r2SCAN run on Y4SiSe3 [I4/mmm], neutral vacant Si site (VSi), Si-rich conditions finished: formation energy without structural relaxation = 3.01 eV
r2SCAN+rVV10 run on ZnMgTeSe [R3m], neutral vacant Mg site (VMg), Mg-rich conditions finished: formation energy without structural relaxation = 4.88 eV, ΔM_net = 0.0 μ_B
r2SCAN+rVV10 run on C6H8CoO4 [C2/c], neutral C vacancy, site 8f at 0.14 0.36 0.06, C-rich finished: formation energy without structural relaxation = 9.21 eV, ΔM_net = 0.0 μ_B
r2SCAN run on AuMn4Ti5 [P4/mmm], neutral vacant Ti site (VTi), 2g site at (0, 0, 0.38), under Ti-rich conditions (remark: ends as Mn on Ti's site beside a vacancy of Mn) finished: formation energy without structural relaxation = 2.70 eV
r2SCAN run on PtNbSi [Pnma], neutral vacant Nb site (VNb), Nb-rich conditions finished: formation energy without structural relaxation = 2.08 eV, ΔM_net = 0.0 μ_B
r2SCAN run on Ti2InC [P63/mmc], neutral C vacancy, C-rich finished: formation energy without structural relaxation = 3.75 eV, ΔM_net = 0.0 μ_B
r2SCAN run on Ru4Si3 [Pnma], neutral vacant Ru site (VRu), Ru-rich growth conditions, 4c site at fractional coordinates (0.35, 0.25, 0.24) finished: formation energy without structural relaxation = 1.78 eV, ΔM_net = 0.0 μ_B
r2SCAN run on Cu3SrBa2F14 [C2/c], neutral vacant F site (VF), 8f (0.25, 0.45, 0.43), under fluorine-rich growth conditions finished: formation energy without structural relaxation = 3.00 eV, ΔM_net = 1 μ_B
r2SCAN run on Zr3SiC [Cmcm], neutral Zr vacancy, site 8f at 0 0.37 0.05, Zr-rich finished: formation energy without structural relaxation = 5.03 eV
r2SCAN run on Ruddlesden–Popper bilayer strontium ruthenate [Ccce], neutral vacant Ru site (VRu), Ru-rich conditions finished: formation energy without structural relaxation = 4.68 eV, ΔM_net = 2 μ_B
r2SCAN+rVV10 run on Sn3O4 [P21/c], neutral O vacancy, site 4e at 0.23 0.68 0.5, O-rich finished: formation energy without structural relaxation = 4.70 eV, ΔM_net = 0.0 μ_B
r2SCAN run on Co2Zr6Sc [Immm], neutral vacant Zr site (VZr), 8n site at (0.31, 0.2, 0), Zr-rich conditions (remark: ends as Sc on Zr's site beside a vacancy of Sc) finished: formation energy without structural relaxation = 3.13 eV, ΔM_net = 0.0 μ_B